Ag4BC (P4/mmm) was studied in mBEEF (remark: doubtful: the cell and its end members may not have kept one structure), where its mixing enthalpy with respect to Fm-3m Ag2B and Fm-3m Ag2C equals -4.232 meV/atom.